SevenNet-l3i5 (machine-learned potential) run on NiCuAs [P4/nmm] (remark: doubtful: it relaxed to a cell whose proportions differ from the given one's by over 8%; without LO-TO splitting) finished: highest zone-center phonon = 260 cm⁻¹
DFT (r2SCAN) run on ZnZr3N4 [I4/mmm], on the lattice of MgZr3N4 finished: density of states within about 0.2 eV of the Fermi level = 0.233 states/eV per atom